| compound | space group | functional | result |
|---|---|---|---|
| tetragonal CaZn4Se5 | I-4m2 | DFT-r2SCAN | lattice constant a 4.090 Å; lattice constant c 29.73 Å; density 4.652 g/cm³; mean distance to the nearest neighbour 2.501 Å |
| AuIn2 | Fm-3m | DFT-r2SCAN | density of states within about 0.2 eV of the Fermi level 0.330 states/eV per atom; mean Fermi velocity 12.17 10⁵ m/s |
| monoclinic Sc4Pb3Ge | Cm | DFT (LDA) | density of states within about 0.4 eV of the Fermi level 0.577 states/eV per atom; energy of mixing from ScPb and ScGe in the Cmcm structure 50.38 meV/atom |
| tetragonal NaK2I3 | I4/mmm | DFT-PBEsol | calculated band gap 3.63 eV |